Calculated properties

| Compound | Space group | Method | Remark | Formation energy from the elements [eV atom⁻¹] | experiment |
|---|---|---|---|---|---|
| Y3ScAl4O12 | Pm, #6 | DFT (PBEsol) | - | -3.40 | - |
| AsS | P-3m1, #164 | DFT-LDA | doubtful: it relaxed to a cell whose proportions differ from the given one's by over 8% | -0.20 | AsS (β, realgar): formation enthalpy = -31 kJ/mol (298.15 K) |
| CuZnHgBSe4 | I-4, #82 | WC | doubtful: it includes the strain energy of another functional's geometry | -0.28 | - |
| BaAgF6 | R-3m, #166 | r²SCAN-L | doubtful: it includes the strain energy of another functional's geometry | -2.16 | - |
| Nb2WMoCo8 | P3m1, #156 | SevenNet-l3i5 (machine-learned potential) | - | -0.12 | - |
| NaAu2As | Cmcm | DFT (PBEsol) | - | -0.18 | - |
| Zn2AuAl | P4/mmm, #123 | MACE-MPA-0 (machine-learned potential) | - | -0.07 | - |
| Mn2FePtPd2 | P4mm | MACE-MPA-0 (machine-learned potential) | not the ground state | -0.20 | - |